HSE06 at r2SCAN's lattice gives the N(i)–F(O) pair in monoclinic HfO2 (space group P21/c) (C1-symmetric defect at the 3-fold O site, q = 0) a length of the defect's N-O bond of 1.477 angstrom and a mean F–Hf distance (defect F to 3 Hf neighbours) of 2.202 angstrom.
DFT (r2SCAN) gives the point defect N(i) in beta-Ga2O3 (space group C2/m) (defect charge +2, C1 point symmetry) a shortest N–O bond length at the defect of 1.296 angstrom and a net μ_spin of 1 Bohr magnetons.
DFT (r2SCAN) gives the point defect N(i) in low quartz (SiO2) (defect charge +1, C1 point symmetry) a length of the defect's N-O bond of 1.211 angstrom and a net μ_spin of 0 Bohr magnetons.
r2SCAN+rVV10 predicts that an N atom (bonded to O and Co, and to Si and Ni of the surface) of intact adsorbed Co(CO)3(NO) on bare Pnma-NiSi(010) (shortest cell edge along b) (surface coverage 0.89 nm⁻²) (remark: the thin slab distorts; the surface is metastable, as it has a lower form; partly dissociated, with a bond stretched by over 18%; a bond of the surface opens) has a bond distance R(N–O) of 1.50 angstrom, a bond distance R(N–Co) of 2.02 angstrom, a r(N_ads–Si_surf) of 1.83 angstrom, a r(N_ads–Ni_surf) of 2.01 angstrom and a height z (z = 0 at the top heavy atom of the adsorbate-free surface) of 0.9 angstrom.